Simulation summary

With r²SCAN-L, we obtain for BeZnS2 [R3m] (-0.8% biaxial strain in the (0001) plane) an elastic strain energy of 1.466 meV per atom and a ⟨σ∥⟩ (tension positive) of -1.445 GPa.
With PBEsol+SOC, we obtain for ScBe5 [P6/mmm, hexagonal] a calculated energy band gap of 0.00 eV.
With LDA, we obtain for ordered PbSe0.8Te0.2 [R3m, rhombohedral] a volume of 30.6 Å³ per atom.
With HSE06, we obtain for Zn4CdSe4Te [R3m, rhombohedral] a volume of 25.4 Å³ per atom.
With r2SCAN, we obtain for Mg2Nb2Ti [I4/mmm] a calculated energy band gap of 0.00 eV.
With TASK, we obtain for Cd5SSe3Te [R3m, rhombohedral] a calculated direct band gap of 1.266 eV.
Calculations on RbNaTe [P-62m, hexagonal] with PBEsol yield a formation energy from the elements of -0.76 eV per atom.
With PET-OMAD-S (machine-learned potential), we obtain for ZnHg2Cd2S5 [R3m, rhombohedral] (biaxial ε∥ = -0.75%, (0001) plane) (remark: without LO-TO splitting) a highest Γ-point phonon frequency of 324 1/cm.